## CsCl-type RuAl
rSCAN results
average DOS within approximately ±0.2 eV of the Fermi level: 0.765 states/eV per atom
average Fermi velocity: 5.769 10⁵ m/s

## CaNi3Zn2 (space group P6/mmm), in the unit cell of CaNi3Al2
TASK results
average DOS within approximately ±0.2 eV of the Fermi level: 0.462 states/eV per atom
maximum local spin moment: 0.049 μB